Calculated properties

methylated amorphous SiO2 (a model of SiOCH), with 2.8 Si-CH3 and 1.4 OH per nm², reaction MoF6 → MoF5* + F* (opening one of the surface's Si-O bonds), 1.45 nm² cell, gas at 10 Pa / transition-state theory on r²SCAN+rVV10 (remark: this method missed its lab check on sticking probabilities; one patch of a glass that a learned potential made; the product can fall back, so it assumes a further step that takes 1 s; the slab may have a lower form; with estimated vibrations) / log10 of the net rate per site in s⁻¹, ignoring competing reactions (150 °C) -6.0 / log10 of the net rate per site in s⁻¹, ignoring competing reactions (250 °C) -6.5 / log10 of the net rate per site in s⁻¹, ignoring competing reactions (350 °C) -7.7 / log10 of the net rate per site in s⁻¹, ignoring competing reactions (450 °C) -8.5
amorphous HfO2 with 6.7 OH per nm², carrying the product of O-H* + RuO4 → O-RuO3(OH)*, reaction RuO3(OH)* + H2 → (RuO3(OH)·H2)* (with its H-H bond parted), 1.19 nm² cell, gas at 10 Pa / transition-state theory on rev-vdW-DF2//r²SCAN+rVV10 (remark: not checked against measurements; one patch of a glass that a learned potential made) / log10 of the net rate per site in s⁻¹, ignoring competing reactions (150 °C) 1.6 / log10 of the net rate per site in s⁻¹, ignoring competing reactions (250 °C) 1.9 / log10 of the net rate per site in s⁻¹, ignoring competing reactions (350 °C) 2.1 / log10 of the net rate per site in s⁻¹, ignoring competing reactions (450 °C) 2.2
bare Ru(0001), reaction [C5HF6O2]* + Ru(EtCp)2 → EtCp* + [C5HF6O2]Ru(EtCp)* (Ru(EtCp)2 = bis(ethylcyclopentadienyl)ruthenium) at a full inhibitor layer of hexafluoroacetylacetone (enol) (bound by Hhfac → C5HO2F6* + ½ H2; 2.5 per nm²), 1.57 nm² cell, gas at 10 Pa / transition-state theory on optB88-vdW//r²SCAN+rVV10 (remark: not checked against measurements; from a constrained structure, not a true saddle; its electronic state is in doubt; the final products' energy is unknown; with estimated vibrations) / log10 of the net rate per site in s⁻¹, ignoring competing reactions (150 °C) -61.3 / log10 of the net rate per site in s⁻¹, ignoring competing reactions (250 °C) -49.9 / log10 of the net rate per site in s⁻¹, ignoring competing reactions (350 °C) -42.1
a-Si3N4 slab terminated by NH2 (4.3 nm⁻²) and NH (4.3 nm⁻²), reaction N-H* + Ti(NMe2)4 → N-Ti(NMe2)3* + HNMe2 (Ti(NMe2)4 = tetrakis(dimethylamido)titanium) at a full inhibitor layer of acetylacetone (enol) (bound by Hacac + NH2* → C5H7O2* + NH3; 3.4 per nm²), less one molecule per cell,, 1.16 nm² cell, gas at 10 Pa / transition-state theory on r²SCAN+rVV10 (remark: not checked against measurements; a higher saddle may lie on the way; from a constrained structure, not a true saddle; its edge-sharing tetrahedra may be unusually reactive; one patch of a glass that a learned potential made; the slab has a lower form; with estimated vibrations) / log10 of the net rate per site in s⁻¹, ignoring competing reactions (150 °C) -27.2 / log10 of the net rate per site in s⁻¹, ignoring competing reactions (250 °C) -22.8 / log10 of the net rate per site in s⁻¹, ignoring competing reactions (350 °C) -19.8
bare W(110), reaction [C2H5O]* + Hf(MeCp)2Me(OMe) → Me* + [C2H5O]Hf(MeCp)2(OMe) (Hf(MeCp)2Me(OMe) = methoxo(methyl)bis(methylcyclopentadienyl)hafnium) at a full inhibitor layer of ethanol (bound by EtOH → C2H5O* + ½ H2; 6.7 per nm²), less one molecule per cell,, 1.48 nm² cell, gas at 10 Pa / transition-state theory on r²SCAN+rVV10 (remark: not checked against measurements; a higher saddle may lie on the way; an inhibitor lifts off the surface, over an unknown barrier; from a constrained structure, not a true saddle; includes a rearrangement of the surface; the reference layer relaxed to a lower form; the top may be a constrained point on the way into the layer; with estimated vibrations) / log10 of the net rate per site in s⁻¹, ignoring competing reactions (150 °C) -28.7 / log10 of the net rate per site in s⁻¹, ignoring competing reactions (250 °C) -24.2 / log10 of the net rate per site in s⁻¹, ignoring competing reactions (350 °C) -21.2
amorphous Al2O3 with 7.2 OH/nm², reaction O-H* + MoCl5 → O-MoCl4* + HCl at a full inhibitor layer of ethanol (bound by EtOH + OH* → C2H5O* + H2O; 5.4 per nm²), less one molecule per cell,, 1.11 nm² cell, gas at 10 Pa / transition-state theory on optB88-vdW//r²SCAN+rVV10 (remark: not checked against measurements; from a constrained structure, not a true saddle; one patch of a glass that a learned potential made; the slab has a lower form; with estimated vibrations) / log10 of the net rate per site in s⁻¹, ignoring competing reactions (250 °C) -10.1 / log10 of the net rate per site in s⁻¹, ignoring competing reactions (400 °C) -8.4 / log10 of the net rate per site in s⁻¹, ignoring competing reactions (550 °C) -7.3